DFT results

Compound & Method & Remark & log10 k$_{des}$ (s⁻¹) at 200 °C & log10 k$_{des}$ (s⁻¹) at 300 °C & log10 k$_{des}$ (s⁻¹) at 400 °C \\
\hline
CHCCHCHCCH adsorbed on the Mo(111) surface & detailed balance with unit sticking on r2SCAN+rVV10//rev-vdW-DF2 & the same calculation in rev-vdW-DF2 missed its lab check on binding energies & -63.9 & -49.1 & -38.8 \\